Calculated properties

Task: estimate the r2SCAN+rVV10 result for the etch step (*CH2)SiF(CH3)2 + H2O(g) → *CH3 + SiF(CH3)2(OH)(g) (H2O breaking the last Si-C back bond) on α-cristobalite SiO2 cut along the (101) plane and hydroxylated to 4.9 Q³ Si–OH groups per nm² (1.63 nm² cell).
Answer: length of the new C-H bond in the product 1.09 Å